Calculated properties

interstitial Li in amorphous TiSi₂O₆, for q = +1, averaged over cells with only the lowest-energy site of each counted; r2SCAN (remark: this method missed its lab check; a learned potential made the glass); nearest-neighbour distance from Li 1.87 Å